Calculated properties

Within r2SCAN+rVV10, the clean TiN(100) surface after uptake of 5.6 O atoms/nm² (0.71 nm² surface cell) (remark: a rebuilt layer, which a real surface needn't reach; from a provisional projection) is found to have an O-Ti ICOHP (avg.), added O attached to 2 Ti of -6.20 eV and a ⟨ICOBI⟩(O–Ti), added O, CN_Ti = 2 of 0.96.